With transition-state theory on rev-vdW-DF2//r²SCAN+rVV10, we obtain for the reaction O-H* + HfCl4 → O-HfCl3* + HCl at a full inhibitor layer of butylphosphonic acid (bound by BuPO3H2 + OH* → PC4H10O3* + H2O; 3.4 per nm²), less one molecule per cell, on amorphous MoO3 with 4.1 OH per nm² (a model of molybdenum's native oxide) (1.46 nm² cell, gas at 10 Pa) (remark: not checked against measurements; from a constrained structure, not a true saddle; one patch of a glass that a learned potential made; the reference layer relaxed to a lower form; with estimated vibrations) a Arrhenius activation energy of the reaction from the adsorbed state (250 °C) of 0.46 eV, a log10 of the rate constant of the reaction from the adsorbed state in s⁻¹ (250 °C) of 8.7 and a log10 of the reaction probability per collision (250 °C) of -0.1. With harmonic transition-state theory on r²SCAN+rVV10//rev-vdW-DF2, we obtain for the reaction IrO(EtCp)* → Ir(EtCp)* + O* on Ir(211) (remark: the same calculation in rev-vdW-DF2 missed its lab check on barriers) a log10 of the forward rate constant in s⁻¹ (200 °C) of 8.8, a log10 of the forward rate constant in s⁻¹ (300 °C) of 9.5, a log10 of the forward rate constant in s⁻¹ (400 °C) of 10.0 and a log10 of the backward rate constant in s⁻¹ (300 °C, per site at unit coverages) of 0.8.